First-principles data

crystal & symmetry & system & method & result \\
\hline
cubic LuPd$_{2}$Sb & Fm$\bar{3}$m & - & rSCAN & density of states N(E) averaged over approximately E$_{F}$ ± 0.2 eV 0.238 states/eV per atom; mean magnitude of the group velocity on the Fermi surface 5.992 10⁵ m/s \\
tetragonal Pt$_{4}$CoNi & P4/nmm & +1.5% shear strain between [110] and [001] & HSE06 & computed VBM–CBM gap 0.0 eV \\